Compound	Space group	Method	Imaginary part of the interband dielectric function at 0.5 eV	Imaginary part of the interband dielectric function at 0.75 eV	Imaginary part of the interband dielectric function at 1 eV	Imaginary part of the interband dielectric function at 1.25 eV	Imaginary part of the interband dielectric function at 1.5 eV	Imaginary part of the interband dielectric function at 2 eV
RhPdAl2	P4/mmm	DFT-r2SCAN	47	27	12	5.3	4.1	6.5